6H-Ba3InRu2O9 was studied in r2SCAN, where its Ru quadrupolar coupling constant C_Q (absolute value) equals 102 MHz and its max. NQR freq. (Ru) equals 30.5 MHz.

Within r2SCAN, Cu3Sn(PO4)4 in Pm is found to have a volume of 12.4 Å3/atom.

C3H5LiO4 in P21/c was studied in HSE06, where its calculated VBM–CBM gap equals 6.85 eV.

Ba2CaMgAl2F14 in C2/c was studied in r2SCAN, where its DOS effective mass m_d* of the conduction band equals 0.52 m₀, its conduction band effective density of states N_c at 300 K equals 9.5e+18 cm⁻³, its energy difference between the first and second conduction bands equals 0.63 eV, its effective mass of holes equals 11 m₀, its hole DOS effective mass equals 11 m₀ and its N_v at 300 K equals 9.6e+20 cm⁻³.